Calculated properties

According to PBEsol, the band of the bend of SiH bonded to three Si (2 modes per cell) at the reacting site after the step SiH3CH3(g) → SiH2CH3* + H* (at neighbouring atoms of two dimers in one row (bare Si and bare Ge)) on clean 2×1-reconstructed Si(001) surface (2.4 nm² surface cell) (remark: not checked against measurements; the product may have lower forms) has a per-cell infrared absorption intensity for light polarized normal to the surface of 0.1 km/mol.

According to PBEsol, the band of the Si-O stretch of O bonded to Hf and Si (mixed with the antisymmetric Hf-O stretch of O bonded to Hf and Si; the 2nd highest in wavenumber of 3 such; one mode per cell) at the reacting site after the step O-H* + (O)2HfCl2* → (O)3HfCl* + HCl (earlier: HfCl4 binds at O-H and loses Cl as HCl, then the grafted group loses Cl as HCl to another O-H) on amorphous SiO<sub>2</sub> with a surface OH density of 4.1 nm⁻² (1.5 nm² surface cell) (remark: not checked against measurements; one small patch, and a learned potential made the glass; the product may have lower forms) has a per-cell infrared absorption intensity for light polarized normal to the surface of 7.4 km/mol.

According to PBEsol, the band of the symmetric N-H stretch of weakly hydrogen-bonded NH2 bonded to Si (one mode per cell) at the reacting site after the step N-H* + HfCp(NMe2)3 → N-Hf(C5H5)(NMe2)2* + HNMe2 on β-Si<sub>3</sub>N<sub>4</sub>(0001) functionalized with NH<sub>2</sub> at 6.0/nm² and NH at 6.0/nm² (1.5 nm² surface cell) (remark: not checked against measurements; the product may have lower forms; rough, from few k-points) has an integrated IR absorption intensity per cell, summed over both in-plane polarisations of 140 km/mol.

According to PBEsol, the band of the Ge-H stretch of GeH bonded to three Ge (4 modes per cell) at the reacting site before the step Ge-H* + Hf(NMe2)4 → Ge-Hf(NMe2)3* + HNMe2 on H-passivated Ge(100)-2×1 surface made up of H–Ge–Ge–H dimers (1.3 nm² surface cell) (remark: not checked against measurements; rough, from few k-points) has an integrated IR absorption intensity per cell, summed over both in-plane polarisations of 150 km/mol.

At the PBEsol level, the band of the O-H stretch of OH bonded to two Al (one mode per cell) at the reacting site after the step O-H* + MoOCl4 → O-MoOCl3* + HCl on hydroxylated α-Al2O3(0001), with 15.3 bridging OH per nm² (1.4 nm² cell) (remark: not checked against measurements; the product may have lower forms) shows a per-cell infrared absorption intensity for light polarized normal to the surface of 10 km/mol.

At the PBEsol level, the band of the bend of OH bonded to Hf (one mode per cell) at the reacting site after the step (O)2HfCl2* + H2O → (O)2HfCl(OH)* + HCl (earlier: HfCl4 binds at O-H and loses Cl as HCl, then the grafted group loses Cl as HCl to another O-H) on hydroxylated m-HfO<sub>2</sub>(-111) with 2.3 terminal and 2.3 bridging OH groups per nm² (1.3 nm² surface cell) (remark: not checked against measurements; the product may have lower forms) shows a per-cell infrared absorption intensity for light polarized normal to the surface of 14 km/mol.